First-principles data

[HSEsol+SOC] orthorhombic tantalum molybdenum vanadium silicide (TaMo2VSi4) (Pmm2): computed bandgap = 0.00 eV